## monoclinic indium gallium zinc oxide (InGaZnO₄) (space group P2/m, no. 10), defect pair of an aluminum atom occupying a zinc lattice site and a missing indium atom, ordered cation arrangement, at the In site with 6 O nearest neighbours, mean distance 2.19 Å, net magnetization 1 μB in charge state -1 and 0 μB in charge state -2
hybrid DFT (HSE06) results
remark: such values missed their lab check
effective mode energy in charge state -1, one-dimensional -1/-2 configuration coordinate: 27 meV
energy released on relaxing charge state -2 from the equilibrium geometry of charge state -1 to its own: 1.22 eV
SHR in charge state -2, from the geometry of charge state -1: 33
effective mode energy in charge state -2, one-dimensional -1/-2 configuration coordinate: 33 meV